Computed values

At the r2SCAN ΔSCF on r2SCAN+rVV10 geometries level, an O atom (in C5O5W; bonded to C; 4.8 Å above the adsorbate-free surface's top heavy atom) of the adsorbed product of the step W(CO)6 → W(CO)5* + CO on (101)-oriented α-cristobalite SiO₂ with a single-silanol surface concentration of 4.9 × 10¹⁴ cm⁻² (coverage 0.61 per nm²) (remark: its lab check passed, but had no case like this; the product may have lower forms) shows a core-level O 1s binding energy (from the vacuum level of the adsorbate-free surface, calibrated to one measured line) of 537.92 eV, a core-level O 1s binding-energy shift (relative to the substrate's own line) of -0.05 eV, an initial-state part of the O 1s shift (relative to the substrate's own line) of 0.70 eV and a final-state (screening) part of the O 1s shift (relative to the substrate's own line) of -0.75 eV.
According to HSE06 ΔSCF on r2SCAN+rVV10 geometries, a surface O atom (bonded to 2 In, and to C of the adsorbate; 0.7 Å below the adsorbate-free surface's top heavy atom) beside intact adsorbed HCOOH on hydroxylated bixbyite In2O3(111), with 3.4 bridging OH per nm² (coverage 0.56 per nm²) (remark: at best metastable, as a reacted form is lower) has a core-level O 1s binding energy (from the vacuum level of the adsorbate-free surface, calibrated to one measured line) of 535.24 eV and a core-level O 1s binding-energy shift (relative to the substrate's own line) of 1.42 eV.
According to r2SCAN ΔSCF on r2SCAN+rVV10 geometries, a surface O atom (bonded to H and 2 Zn; accepting an H bond from O; 0.2 Å above the adsorbate-free surface's top heavy atom; one of 2 alike) beside intact adsorbed SiMe2(NMe2)2 on hydroxylated wz-ZnO(0001) (5.6 μ-OH nm⁻²) (coverage 0.92 per nm²) (remark: its lab check passed, but had no case like this; the slab has an unscreened polarization field; the slab's own field lowers the top's lines by roughly 0.2 eV against the substrate's; a bond of the surface opens) has a core-level O 1s binding energy (from the vacuum level of the adsorbate-free surface, calibrated to one measured line) of 534.36 eV, a core-level O 1s binding-energy shift (relative to the substrate's own line) of 1.08 eV and an initial-state part of the O 1s shift (relative to the substrate's own line) of 0.12 eV.
According to r2SCAN ΔSCF, an O atom (bonded to 2 Al at 1.80 to 1.95 Å and 1 Ta at 2.12 Å; 1.9 Å into the amorphous Al2O3 from the electrode's outer plane) in a stack of amorphous Al2O3 between TaN(001) electrodes (remark: atoms' shifts narrowly missed their lab check; one small model of the interface; the stack has a lower, rebuilt form; the oxide's binding energies are probably too high) has a core-level O 1s binding energy (from the Fermi level, calibrated to one measured line) of 531.54 eV.
At the PBEsol ΔSCF on r2SCAN+rVV10 geometries level, a surface O atom (bonded to 3 Hf, and to S of the adsorbate; 1.0 Å below the adsorbate-free surface's top heavy atom) beside intact adsorbed SO2 on hydroxylated (1̄11) surface of monoclinic HfO₂ with 2.3 terminal and 2.3 bridging OH groups per nm² (coverage 0.76 per nm²) (remark: its lab check passed, but had no case like this) shows a core-level O 1s binding energy (from the vacuum level of the adsorbate-free surface, calibrated to one measured line) of 537.07 eV and a core-level O 1s binding-energy shift (relative to the substrate's own line) of 1.73 eV.
According to PBEsol ΔSCF on r2SCAN+rVV10 geometries, a surface O atom (bonded to H and 3 Mg, and to C of the adsorbate; donating an H bond to O; 0.3 Å above the adsorbate-free surface's top heavy atom) beside intact adsorbed CF2 on hydroxyl-terminated MgO(111) with 13.1 bridging OH groups per square nanometer (coverage 1.09 per nm²) (remark: its lab check passed, but had no case like this; at best metastable, as a reacted form is lower) has a core-level O 1s binding energy (from the vacuum level of the adsorbate-free surface, calibrated to one measured line) of 536.03 eV and a core-level O 1s binding-energy shift (relative to the substrate's own line) of 3.66 eV.
According to PBEsol ΔSCF on r2SCAN+rVV10 geometries, an O atom (in C2CoO2; bonded to C; one of 2 alike) of the adsorbed product of the step O-H* + CoCp(CO)2 → O-Co(CO)2* + CpH on hydroxylated α-Al₂O₃ (0001) facet with bridge-bonded OH at a surface concentration of 15.3/nm² (coverage 0.73 per nm²) (remark: its lab check passed, but had no case like this; the product may have lower forms; less sure, as electrons probably drifted into a level that the hole pulls down) has a core-level O 1s binding energy (from the vacuum level of the adsorbate-free surface, calibrated to one measured line) of 537.69 eV and a core-level O 1s binding-energy shift (relative to the substrate's own line) of 3.35 eV.
According to HSE06 ΔSCF on r2SCAN+rVV10 geometries, an O atom (bonded to Si and Ge of the surface) of reacted RuO4 (split into O2Ru (on Ge and Si), O (on Ge and Si) and O (on Si)) on Si₀.₅Ge₀.₅(100)-2×1 with 1 ML of Cl (one on every dimer atom) (coverage 0.82 per nm²) (remark: its lab check passed, but had no case like this; one random arrangement of the alloy; other products may be lower) has a core-level O 1s binding energy (from the vacuum level of the adsorbate-free surface, calibrated to one measured line) of 536.55 eV.
According to PBEsol ΔSCF on r2SCAN+rVV10 geometries, an O atom (in C2HF3O2; bonded to H and C; accepting an H bond from O) of reacted CF3COOH (inserted into a surface Si-N bond) on non-crystalline Si₂N₂O with 1.7 NH₂, 3.4 OH and 3.4 NH terminations per nm² (coverage 0.85 per nm²) (remark: its lab check passed, but had no case like this; one small patch, and a learned potential made the glass; the surface is metastable, as it has a lower form; other products may be lower) has a core-level O 1s binding energy (from the vacuum level of the adsorbate-free surface, calibrated to one measured line) of 538.69 eV and a core-level O 1s binding-energy shift (relative to the substrate's own line) of 2.35 eV.
According to HSE06 ΔSCF on r2SCAN+rVV10 geometries, a surface O atom (bonded to H and 3 Y; 0.5 Å below the adsorbate-free surface's top heavy atom) beside reacted acetic acid (split into C2H3O2 (on Y) and H (on O)) on fluorinated bixbyite Y2O3(111), with 3.1 bridging F per nm² (coverage 0.52 per nm²) (remark: its lab check passed, but had no case like this; other products may be lower) has a core-level O 1s binding energy (from the vacuum level of the adsorbate-free surface, calibrated to one measured line) of 536.66 eV and a core-level O 1s binding-energy shift (relative to the substrate's own line) of 2.74 eV.
At the PBEsol ΔSCF on r2SCAN+rVV10 geometries level, a surface O atom (bonded to 2 H and Al; donating an H bond to Br, donating an H bond to O; 0.1 Å above the adsorbate-free surface's top heavy atom) beside reacted HBr (split into Br (with no bond to the surface) and H (on O)) on AlN(101̄0) with coadsorbed OH and H, one on each first-layer Al and N atom, respectively (coverage 1.08 per nm²) (remark: its lab check passed, but had no case like this; the surface is metastable, as it has a lower form; other products may be lower) shows a core-level O 1s binding energy (from the vacuum level of the adsorbate-free surface, calibrated to one measured line) of 538.30 eV.
According to PBEsol ΔSCF on HSE06 geometries, the mean line of the regular O atoms inside the amorphous HfO2 in a stack of HfO2/SiO2 on Si0.5Ge0.5(001) strained to Si (remark: one small model of the interface; the alloy is an ordered stand-in; includes this model's interface dipole) has a core-level O 1s binding energy (from the valence band maximum of Si0.5Ge0.5, calibrated to one measured line) of 531.54 eV.
According to PBEsol ΔSCF on r2SCAN+rVV10 geometries, a surface O atom (bonded to 3 Ti, and to Mo of the adsorbate; 0.1 Å below the adsorbate-free surface's top heavy atom) beside intact adsorbed MoF6 on bare anatase-phase TiO₂ (101) substrate (coverage 0.86 per nm²) (remark: its lab check passed, but had no case like this; at best metastable, as a reacted form is lower) has a core-level O 1s binding energy (from the vacuum level of the adsorbate-free surface, calibrated to one measured line) of 536.50 eV and a core-level O 1s binding-energy shift (relative to the substrate's own line) of 0.83 eV.
At the r2SCAN ΔSCF on r2SCAN+rVV10 geometries level, a surface O atom (bonded to 3 Zr, and to Al of the adsorbate; 0.8 Å below the adsorbate-free surface's top heavy atom) beside intact adsorbed AlCl3 on hydroxylated monoclinic ZrO2(-111), with 4.5 bridging OH per nm² (coverage 0.75 per nm²) (remark: its lab check passed, but had no case like this; a bond of the surface opens) shows a core-level O 1s binding energy (from the vacuum level of the adsorbate-free surface, calibrated to one measured line) of 534.83 eV, a core-level O 1s binding-energy shift (relative to the substrate's own line) of 0.17 eV, an initial-state part of the O 1s shift (relative to the substrate's own line) of -0.03 eV and a final-state (screening) part of the O 1s shift (relative to the substrate's own line) of 0.20 eV.
At the r2SCAN ΔSCF on r2SCAN+rVV10 geometries level, an O atom (in C5MoO5; bonded to C, and to Ni of the surface; one of 2 alike) of reacted Mo(CO)6 (split into C5MoO5 (on Ni) and CO (on Ni)) on uncovered (111) face of nickel (coverage 1.20 per nm²) (remark: its lab check passed, but had no case like this; other products may be lower) shows a core-level O 1s binding energy (from the Fermi level, calibrated to one measured line) of 530.97 eV.
According to r2SCAN ΔSCF on r2SCAN+rVV10 geometries, an O atom (bonded to S, and to Ti of the surface) of intact adsorbed SO2 on clean C54-TiSi₂(001) slab (coverage 0.64 per nm²) (remark: its lab check passed, but had no case like this; the thin slab distorts; the surface is metastable, as it has a lower form; at best metastable, as a reacted form is lower) has a core-level O 1s binding energy (from the Fermi level, calibrated to one measured line) of 531.58 eV.